Simulation summary

We ran r²SCAN on the (0 0 1) surface plane of La2 Sb1 in I4/mmm and found that its work function φ is 2.29 eV.